Within rev-vdW-DF2, the reaction Ru(hfac)2(CO)2* → Ru(hfac)2(CO)* + CO* on Ru(0001) precovered with 13.2 Al per nm² (1.59 nm² cell, hfac: hexafluoroacetylacetonate) (remark: this method missed its lab check on clean surfaces' barriers; the surface itself rearranges; the search may have missed a lower arrangement of the layer; it binds differently on the clean surface) is found to have a transition-state destabilisation relative to the clean surface, both energies referenced to the gas (positive = less stable) of 0.59 eV.
the dissociation of adsorbed HCOOH into adsorbed COOH and H on C₆H₆-precovered Mo(321) (1.2 C₆H₆ per nm²) (1.67 nm² of surface per periodic cell) was studied in r2SCAN+rVV10//rev-vdW-DF2 (remark: the same calculation in rev-vdW-DF2 missed its lab check on clean surfaces' barriers; the clean surface's cell may differ in width), where its transition-state destabilisation relative to the clean surface, both energies referenced to the gas (positive = less stable) equals -0.05 eV.
Within r2SCAN+rVV10//rev-vdW-DF2, chd* → cyclo[CH₂CHCHCHCHCH]* + H* on the (111) facet of Rh precovered with 6.0 Cl per square nanometre (1.01 nm² cell, chd: 1,3-cyclohexadiene) (remark: the same calculation in rev-vdW-DF2 missed its lab check on clean surfaces' barriers; the layer rearranges into a higher form than its reference, and a lower one may exist; the slab's lower magnetic state isn't used; the clean surface's value is doubtful) is found to have a transition-state destabilisation relative to the clean surface, both energies referenced to the gas (positive = less stable) of 1.21 eV.
the reaction Ir(acac)(CO)2* + O* → Ir(CH3C(O)CC(CH3)O)(CO)2* + OH* on Ir(211) precovered with 7.7 O per nm² (1.82 nm² cell, acac: acetylacetonate) was studied in r2SCAN+rVV10//rev-vdW-DF2 (remark: the same calculation in rev-vdW-DF2 missed its lab check on clean surfaces' barriers), where its transition-state destabilisation relative to the clean surface, both energies referenced to the gas (positive = less stable) equals 1.37 eV.